First-principles data

1. stannite-type Cu<sub>2</sub>MgSnS<sub>4</sub>, nitrogen dopant on a sulfur site (NS), in the growth that favours it most: r2SCAN with HSE06 band edges ΔE<sub>f</sub>(q = 0) with the Fermi energy at the VBM 3.17 eV, ΔE<sub>f</sub>(q = -1) with the Fermi energy at the VBM 3.38 eV
2. ordered In<sub>0.5</sub>Ga<sub>0.5</sub>As (P-4m2, tetragonal), V<sub>As</sub>-mediated P<sub>As</sub> diffusion, ordered zinc-blende, 1+ charge state: DFT-HSE06 E<sub>m</sub> in the (0 0 1) plane 2.58 eV, highest TS energy among impurity hops 2.58 eV
3. AgInP<sub>2</sub>Se<sub>6</sub> (P-31c, trigonal), arsenic dopant on a selenium site (AsSe), in the growth that favours it most: r2SCAN+rVV10 with HSE06 band edges ΔE<sub>f</sub>(q = +1) with the Fermi energy at the VBM 1.04 eV, ΔE<sub>f</sub>(q = 0) with the Fermi energy at the VBM 0.91 eV, ΔE<sub>f</sub>(q = -1) with the Fermi energy at the VBM 1.78 eV, ΔE<sub>f</sub>(q = -3) with the Fermi energy at the VBM 5.66 eV
4. InP, phosphorus antisite on the indium site complexed with a phosphorus antisite on the indium site (PIn–PIn): DFT-r2SCAN metastable (2+/1+) CTL above the VBM 0.89 eV, metastable (1+/0) CTL above the VBM 0.84 eV, metastable (1-/2-) CTL above the VBM 0.54 eV
5. α-Al<sub>2</sub>O<sub>3</sub>, calcium dopant on an aluminum site complexed with a nitrogen dopant on an oxygen site (CaAl–NO): DFT-HSE06 (remark: the host may rearrange around Ca_Al–N_O(+2)) pairing energy (Ca<sub>Al</sub><sup>0</sup> + N<sub>O</sub><sup>2+</sup> -> (Ca<sub>Al</sub>-N<sub>O</sub>)<sup>2+</sup>, isolated defects minus complex) 3.09 eV
6. YNiSb(100) surface (F-43m, cubic), YSb-terminated, with Ni beneath, from the bulk band edges: DFT-r2SCAN electron affinity χ 2.99 eV
7. Sr2Zn2As3 (C2/m), (010) surface, ending in Sr2Zn2As3 over Sr2Zn2As3, from the bulk band edges: DFT-HSE06 electron affinity χ 2.78 eV
8. WMn<sub>2</sub>B<sub>4</sub>(011) surface (Immm, orthorhombic), B-terminated, with B and Mn beneath: DFT-r2SCAN B surface-atom displacement along the outward normal, referenced to the slab center -0.09 Å
9. MoO<sub>3</sub>(11-20) surface (R3c, rhombohedral), terminated by 2 O, with O beneath, from the bulk band edges: DFT-r2SCAN electron affinity χ 6.21 eV; vs measured: MoO3 (Pnma): electron affinity = 6.4 eV
10. Ba<sub>2</sub>InGaO<sub>5</sub>(011) surface (Imma, orthorhombic), terminated by a half layer of In, with O beneath: DFT-r2SCAN In surface-atom displacement along the outward normal, referenced to the slab center -0.57 Å
11. ErPt<sub>2</sub>Si<sub>2</sub>(100) surface (P4/nmm, tetragonal), ErPt<sub>2</sub>Si<sub>2</sub>-terminated, with ErPt<sub>2</sub>Si<sub>2</sub> beneath: DFT-r2SCAN surface energy 1.42 J m-2
12. Fe<sub>2</sub>VSn(110) surface (Fm-3m, cubic), Fe<sub>2</sub>VSn-terminated, with Fe<sub>2</sub>VSn beneath: DFT-r2SCAN magnetization integrated within the sphere around each topmost Fe atom 2.74 Bohr magnetons
13. Ba<sub>5</sub>Pt<sub>2</sub>O<sub>9</sub> (P321, trigonal), chlorine dopant on an oxygen site (ClO), site 6g at 0.18 0.49 0.03: DD-RSH-CAM (1+/0) CTL above the VBM 2.29 eV, (1+/0) CTL below the CBM 2.76 eV, (0/1-) CTL above the VBM 2.66 eV, (0/1-) CTL below the CBM 2.38 eV
14. Ba6TeSe2S3 (C2/m), (11-2) surface, ending in Ba over Ba4TeSe2S3, from the bulk band edges: r2SCAN+rVV10 IP 4.39 eV
15. Lu5GaS9 (P-1), interstitial S: DFT-HSE06 (2+/0) CTL above the VBM 0.62 eV, (2+/0) CTL below the CBM 2.14 eV, (0/2-) CTL above the VBM 2.61 eV, (0/2-) CTL below the CBM 0.15 eV
16. LaY7O12 (I212121), (101) surface, ending in LaO2 over Y2O2, from the bulk band edges: DFT-r2SCAN IP 4.46 eV